r2SCAN+rVV10 with HSE06 band edges run on orthorhombic MgCaBaAsP (Cmc2₁), phosphorus-site oxygen, at the chemical potential limit most favorable to the defect finished: formation energy with Fermi level in mid gap = 1.69 eV